DFT results

## MgZrIrNi [F-43m]
HISS results
theoretical band-gap energy: 0.00 eV

## SrCaO2 [I41/amd]
GW (G₀W₀@r²SCAN) results
theoretical band-gap energy: 5.55 eV